Computed values

Within DFT-r2SCAN, RuCoSi2 (P21) is found to have a density of states within about 0.2 eV of the Fermi energy of 0.072 states/eV per atom, a spin polarisation of the electronic states near the Fermi level of 37.07 % and a maximum spin magnetic moment on a single atom of 1.020 μ_B.

Within DFT (LDA), Ce₂SiGe (Pmn2₁) is found to have a density of states within about 0.2 eV of the Fermi energy of 2.929 states/eV per atom, a spin polarisation of the electronic states near the Fermi level of 36.76 % and a maximum spin magnetic moment on a single atom of 0.351 μ_B.

delta′-NbN (P6₃/mmc) was studied in DFT-r2SCAN, where its density of states within about 0.2 eV of the Fermi energy equals 0.177 states/eV per atom and its mean Fermi velocity ⟨vF⟩ equals 4.859 10⁵ m/s.

Within WC, an isolated sheet of WTaSe₄ (C2/m) (N = 3 layers) is found to have a density of states within about 0.2 eV of the Fermi energy of 0.535 states/eV per atom.

Within PBE+D3(BJ), vulcanite (CuTe) (Pmmn) is found to have a density of states within about 0.2 eV of the Fermi energy of 0.368 states/eV per atom and a mean Fermi velocity ⟨vF⟩ of 6.756 10⁵ m/s.

Within r2SCAN+SOC, TiSb2 (I4/mcm) (remark: doubtful) is found to have a density of states within about 0.2 eV of the Fermi energy of 0.245 states/eV per atom.

SnPd₂Ge (100) (Pmn2₁) (thickness t = 7.1 Å) was studied in DFT (LDA) (remark: doubtful), where its density of states within about 0.2 eV of the Fermi energy equals 0.430 states/eV per atom.

The (010) surface of Ta2NbCN2 (Amm2) (18.5 Å film) was studied in DFT (LDA), where its density of states within about 0.2 eV of the Fermi energy equals 0.391 states/eV per atom.

The (001) surface of PtCu4 (Immm) (13.0 Å film) was studied in DFT-PBE, where its density of states within about 0.2 eV of the Fermi energy equals 0.380 states/eV per atom.

Within DFT-PBEsol, CuLi₂O₂ (010) (Immm) (thickness t = 7.4 Å) is found to have a density of states within about 0.2 eV of the Fermi energy of 0.652 states/eV per atom.

Within DFT-PBE, Pt2Pd3 (Immm) is found to have a density of states within about 0.2 eV of the Fermi energy of 1.992 states/eV per atom.

Within WC, Al₄Ag₃ (100) (C2/m) (thickness t = 17.2 Å) is found to have a density of states within about 0.2 eV of the Fermi energy of 0.408 states/eV per atom.

Within PW91, ZnCdO₂ (110) (P4/mmm) (thickness t = 6.8 Å) is found to have a density of states within about 0.2 eV of the Fermi energy of 0.046 states/eV per atom.

TiHfN (100) (Cmmm) (thickness t = 13.9 Å) was studied in DFT-PBEsol, where its density of states within about 0.2 eV of the Fermi energy equals 0.604 states/eV per atom.

The (010) surface of NbW (Cmme) (9.1 Å film) was studied in DFT-PBE, where its density of states within about 0.2 eV of the Fermi energy equals 0.932 states/eV per atom.

Within DFT-r2SCAN, Al₂CuRu (110) (P4/mmm) (thickness t = 8.6 Å) (remark: doubtful) is found to have a density of states within about 0.2 eV of the Fermi energy of 0.357 states/eV per atom.

Within DFT-PBE, WGeSi (100) (I4mm) (thickness t = 6.6 Å) is found to have a density of states within about 0.2 eV of the Fermi energy of 0.766 states/eV per atom.

Within DFT-PBE, Al₅Ag (100) (C2/m) (thickness t = 14.1 Å) (remark: doubtful) is found to have a density of states within about 0.2 eV of the Fermi energy of 0.391 states/eV per atom.

VZrN₂ (R-3m) was studied in DFT-r2SCAN, where its density of states within about 0.2 eV of the Fermi energy equals 0.489 states/eV per atom and its mean Fermi velocity ⟨vF⟩ equals 4.255 10⁵ m/s.

Fe₂BaS₄ (100) (I4/m) (thickness t = 10.9 Å) was studied in r2SCAN+rVV10 (remark: doubtful), where its density of states within about 0.2 eV of the Fermi energy equals 0.860 states/eV per atom.

L12 AlZr₃ was studied in DFT-PBE, where its density of states within about 0.2 eV of the Fermi energy equals 0.753 states/eV per atom.

Within DFT-PBEsol, FeB-type TiSi (Pnma) is found to have a density of states within about 0.2 eV of the Fermi energy of 0.288 states/eV per atom.

Co₂SrAs₂ (101) (I4/mmm) (thickness t = 7.5 Å) was studied in DFT-PBE, where its density of states within about 0.2 eV of the Fermi energy equals 0.570 states/eV per atom and its maximum spin magnetic moment on a single atom equals 0.000 μ_B.

InBSb₂ (P3m1) was studied in DFT-PBEsol, where its density of states within about 0.2 eV of the Fermi energy equals 0.260 states/eV per atom and its mean Fermi velocity ⟨vF⟩ equals 4.837 10⁵ m/s.

HfSnGe₂ (11-20) (R3m) (thickness t = 8.7 Å) was studied in DFT (LDA) (remark: doubtful: the cells may differ in a second way, such as a distortion that only some of them made, so their differences needn't come from the stated change), where its density of states within about 0.2 eV of the Fermi energy equals 0.623 states/eV per atom.

NbTiO₄ (100) (Cmmm) (thickness t = 9.9 Å) was studied in DFT-PBEsol, where its density of states within about 0.2 eV of the Fermi energy equals 0.427 states/eV per atom.

Within DFT-r2SCAN, Zr₃CN₂ (001) (I4/mmm) (thickness t = 20.8 Å) is found to have a density of states within about 0.2 eV of the Fermi energy of 0.238 states/eV per atom.

Sn₃Sc (0001) (P6₃/mmc) (thickness t = 8.4 Å) was studied in DFT-r2SCAN (remark: doubtful), where its density of states within about 0.2 eV of the Fermi energy equals 0.670 states/eV per atom.

Within DFT-r2SCAN, LiPd2Sn (Fm-3m) is found to have a density of states within about 0.2 eV of the Fermi energy of 0.387 states/eV per atom and a mean Fermi velocity ⟨vF⟩ of 9.049 10⁵ m/s.

Within DFT-PBEsol, Al₃Cu (010) (C2/m) (thickness t = 8.4 Å) (remark: doubtful: the k-mesh, or the interpolation on it, may be too coarse) is found to have a density of states within about 0.2 eV of the Fermi energy of 0.347 states/eV per atom.

A (100) slab of CuAu₂Pt₃ (with a thickness of about 9 Å, orientation given in the ordered crystal's own axes) was studied in revPBE (remark: doubtful), where its density of states within about 0.2 eV of the Fermi energy equals 0.661 states/eV per atom.

PdTeSe (001) (C2/m) (thickness t = 17.3 Å) was studied in DFT (LDA), where its density of states within about 0.2 eV of the Fermi energy equals 0.359 states/eV per atom.